Computed values

orthorhombic B2IrNb2Ta3 (Amm2); DFT (r2SCAN); ΔHf: -0.6 eV atom⁻¹